| formula | symmetry | lab value | theory | remark | result |
|---|---|---|---|---|---|
| In2SiTe5 | P222_1, no. 17 | - | r²SCAN+rVV10 | - | magnetic moment 0.0 μB per atom |
| CuInTe2 | Pna2_1, no. 33 | CuInTe2 (I-42d): cohesive energy 2.78 eV per atom (heat of atomization); CuInTe2 (chalcopyrite, I-42d): density 6.1 g/cm³ | r²SCAN+rVV10 | - | mass per unit volume 6.04 g/cc; atomisation energy per atom 3.27 eV per atom |
| Be4P2S | P4_2/nmc, no. 137 | - | hybrid DFT (HSE06) | - | calculated band gap 1.5 eV |
| Li4Hf2TiS6 | P2_1/m, no. 11 | - | DFT (r2SCAN) | the magnetic order is undecided | magnetic moment 0.1 μB per atom |
| niningerite (MgS) | - | - | r²SCAN+rVV10 | - | calculated band gap 3.5 eV |
| Rb3Cu2O5 | Cmcm, no. 63 | - | r²SCANh | the magnetic order is undecided | magnetic moment 0.1 μB per atom |
| NbZnAlSi | Imm2 | - | DFT (r2SCAN) | - | magnetic moment 0.0 μB per atom |
| BiNbO4 | P2/c, no. 13 | - | r²SCAN+rVV10 | - | magnetic moment 0.0 μB per atom |
| ScRhB | P-62m | - | DFT (r2SCAN) | - | K_0 190 GPa |
| Ni3Ga3Sn4 | Im-3m, no. 229 | - | DFT (r2SCAN) | - | mass per unit volume 7.87 g/cc; decomposition energy ΔE_d (compound minus competing phases) 236 meV atom⁻¹; atomisation energy per atom 3.57 eV per atom; electronic density of states at the Fermi level N(E_F) 0.47 per eV per atom |
| Ge2IrO6 | Pmn21 | - | DFT (r2SCAN) | - | mass per unit volume 8.16 g/cc; decomposition energy ΔE_d (compound minus competing phases) 51 meV atom⁻¹; atomisation energy per atom 5.02 eV per atom; electronic density of states at the Fermi level N(E_F) 0.10 per eV per atom |
| Sr9LaNi5O20 | Cmmm, no. 65 | - | DFT (r2SCAN) | the magnetic order is undecided | maximum local moment m_max 0.60 μB; magnetization 0.03 T; abs((N_↑ − N_↓)/(N_↑ + N_↓)) at E_F 94 %; E(lowest non-FM order) − E(FM) 0.0 meV per magnetic atom |